Crystal  Symmetry  System  Theory  Calculated width of the largest electronic gap close to EF [eV]  Calculated energy separation between the highest filled and lowest empty states [eV]
Mo2SSe3  No. 156  Se-site Sb (Sb(Se)) (site 2 of 3), 1 in 12  PBE  0.565  0.000
SnGe2SiO8  No. 44  Ge-site Al (Al(Ge)) (site 1 of 2), 1 in 6  r²SCAN  2.899  0.000